DFT (PBEsol) gives a (10-10)-oriented surface of NpIrSn (space group P-62m, no. 189) (slab thickness = 6.3 Å) a density of states within about 0.2 eV of the Fermi energy of 2.614 states/eV per atom, a spin polarization near the Fermi level of 72.33 % and a maximum spin magnetic moment on a single atom of 3.517 μB.

WC gives a slab model of the (010) surface of HfIn2 (roughly 14 angstroms thick) a density of states within about 0.2 eV of the Fermi energy of 0.422 states/eV per atom.

BEEF-vdW gives a freestanding sheet of HgIrCl6 (space group C2, no. 5) (number of layers: 2) (remark: doubtful: the average over energy may be far from the value at the Fermi level itself, and can even change the other way) a density of states within about 0.2 eV of the Fermi energy of 0.738 states/eV per atom.

v2-sregTM gives a (1 0 0)-oriented surface of Y2HfRh2 (space group P4/mbm, no. 127) (slab thickness = 6.9 Å) a density of states within about 0.2 eV of the Fermi energy of 1.108 states/eV per atom.

mBEEF predicts that a slab model of the (100) surface of Mo2CoB2 (roughly 11 angstroms thick) has a density of states within about 0.2 eV of the Fermi energy of 0.665 states/eV per atom.

DFT (PBEsol) predicts that a (11-20)-oriented surface of BaLaAu2Sn2 (space group P-3m1, no. 164) (slab thickness = 7.2 Å) has a density of states within about 0.2 eV of the Fermi energy of 0.746 states/eV per atom.

DFT (r2SCAN) gives a (1 1 1)-oriented surface of Y6In2N (space group Fm-3m, no. 225) (slab thickness = 16.6 Å) a density of states within about 0.2 eV of the Fermi energy of 0.928 states/eV per atom.

SOGGA predicts that a slab model of the (110) surface of barium vanadium trisulfide (roughly 11 angstroms thick) has a density of states within about 0.2 eV of the Fermi energy of 0.645 states/eV per atom, a spin polarization near the Fermi level of 69.79 % and a maximum spin magnetic moment on a single atom of 0.717 μB.

hybrid DFT (HSE06) gives a slab model of the (101) surface of Sc2O (ca. 12 Å thick, outermost scandium exchanged for gallium) a density of states within about 0.2 eV of the Fermi energy of 0.425 states/eV per atom.

DFT (r2SCAN) predicts that the (10-10) surface of Pt2PdSn6 (space group P-3m1) (3.9 Å film) has a density of states within about 0.2 eV of the Fermi energy of 0.415 states/eV per atom.

N12 predicts that VNi5 (space group C2/m, no. 12) has a density of states within about 0.2 eV of the Fermi energy of 1.002 states/eV per atom.

DFT (PBEsol) predicts that the (11-20) surface of Ru5Pt (space group P-6m2) (4.1 Å film) has a density of states within about 0.2 eV of the Fermi energy of 1.555 states/eV per atom.

HSEsol gives CaAu2Al (space group R-3m, no. 166) a density of states within about 0.2 eV of the Fermi energy of 0.376 states/eV per atom and a Fermi-surface average of vF of 9.400 10⁵ m/s.

DFT (r2SCAN) predicts that a (0 0 1)-oriented surface of CaMg4Pd2 (space group P42/mnm, no. 136) (slab thickness = 6.6 Å) (remark: doubtful) has a density of states within about 0.2 eV of the Fermi energy of 0.511 states/eV per atom.

hybrid DFT (HSE06) gives a slab model of the (10-11) surface of Ti3In2 (~8 Å slab cut parallel to {411} of the cubic parent structure, with Al occupying the outermost In sites) a density of states within about 0.2 eV of the Fermi energy of 0.441 states/eV per atom, a spin polarization near the Fermi level of -23.82 % and a maximum spin magnetic moment on a single atom of 1.286 μB.

hybrid DFT (HSE06) predicts that Hf4NbC2N3 (space group Cm) has a density of states within about 0.2 eV of the Fermi energy of 0.231 states/eV per atom.